| Formula | Space group | Case | Functional | Remark | Electron affinity [eV] |
|---|---|---|---|---|---|
| Ge3As2Se6 | R-3m | (01-111) surface, ending in Se over Ge3As2Se4, from the bulk band edges | HSE06 | - | 4.01 |
| FeIn(BO3)2 | R-3 | (10-14) surface, ending in O over O and FeInB2O2, from the bulk band edges | HSE06 | - | 4.69 |
| F5 K2 Pd1 Rb1 | P4/mbm, #127 | (101) surface plane, F termination above F, RbPd (out of RbPdF) and F, from the bulk band edges | r2SCAN | - | 3.93 |
| Co1 Cu1 F4 | Cmmm, #65 | (111) surface plane, 2 F termination above CuCo, from the bulk band edges | r²SCAN+U | - | 6.17 |
| Ca1 Ga1 Li1 N2 | P2₁/c, #14 | (010) surface plane, LiN termination above CaGaN, from the bulk band edges | HSE06 | - | 0.24 |
| Ca4PtO6 | R-3c | (01-12) surface, ending in half a plane of Ca over O, O, Ca and PtO, from the bulk band edges | r2SCAN | - | -0.47 |
| magnesium cobalt hydride (Mg₂CoH₅) | P4/nmm, #129 | (201) surface plane, 2 H (out of CoH₄) termination above half a plane of Mg, CoH₂ (out of CoH₄) and Mg₂H₂, from the bulk band edges | HSE06 | - | 2.62 |
| ordered Mg₀.₅Hg₀.₂₅Cd₀.₂₅Se | I4̄2m, #121 | (001) surface plane, Cd (out of HgCd) termination above 2 Se, from the bulk band edges | r²SCAN+rVV10 | - | 4.48 |
| europium(III) perchlorate (Eu(ClO₄)₃) | P6₃/m, #176 | (101̄0) surface plane, half a plane of O termination above half a plane of O and Cl, from the bulk band edges | r2SCAN | - | 8.74 |
| ordered Hg₀.₅Cd₀.₅Se₀.₅S₀.₅ | R3m, #160 | (112̄0) surface plane, HgCdSeS termination above HgCdSeS, from the bulk band edges | r²SCAN+rVV10 | - | 5.40 |
| Cu3 O1 P1 Se3 | Cm, #8 | (001) surface plane, half a plane of Cu termination above 2 Se, from the bulk band edges | r2SCAN | - | 3.84 |
| ordered CuAlTe₁.₅S₀.₅ | C2, #5 | (111̄) surface plane, Al termination above Te, from the bulk band edges | HSE06 | - | 3.48 |
| strontium indate (SrIn₂O₄) | Pnma, #62 | (001) surface plane, O termination above O and Sr, from the bulk band edges | HSE06 | - | 3.20 |
| β-MoSi2 | P6222 | (10-10) surface, ending in Mo over 2 Si, from the bulk band edges | r2SCAN | - | 3.33 |
| AgNi(SO4)2 | R-3 | (10-14) surface, ending in O over O and O, from the bulk band edges | HSE06 | - | 7.55 |
| Ba3In2O6 | I4/mmm | (001) surface, ending in O over Ba, from the bulk band edges | HSE06 | - | 2.87 |
| S1 Se2 Sr3 | P3̄m1, #164 | (101̄2) surface plane, S1 Se2 Sr3 termination above S1 Se2 Sr3, from the bulk band edges | r²SCAN+rVV10 | - | 2.15 |
| ordered AlSb₀.₅P₀.₅ | I4̄2d, #122 | (001) surface plane, half a plane of Al termination above SbP, from the bulk band edges | HSE06 | - | 4.08 |
| Au3 Bi4 Nd3 | I4̄3d, #220 | (211) surface plane, Au termination above Bi, from the bulk band edges | HSE06 | 4f levels left out | 4.04 |
| SmBO3 | P-1 | (100) surface, ending in O over O and Sm, from the bulk band edges | r2SCAN | 4f levels left out | 0.47 |
| AgCuAl2S4 | I-42m | (001) surface, ending in Ag (out of AgCu) over 2 S, from the bulk band edges | r2SCAN | - | 2.69 |
| Al2 S2 Se1 | I4₁md, #109 | (100) surface plane, Al termination above half a plane of S and Al₂Se₂S₂, from the bulk band edges | r²SCAN+rVV10 | - | 2.94 |
| ordered Hf₀.₈₇₅Zr₀.₁₂₅O₂ | P1̄, #2 | (001) surface plane, 2 O termination above 2 Hf, 2 O, 2 O, 2 Hf, 2 O, 2 O and 2 Hf, from the bulk band edges | HSE06 | - | 2.03 |
| MnMo2F12 | P-1 | (011) surface, ending in F over F and F, from the bulk band edges | r²SCAN+U+rVV10 | - | 6.42 |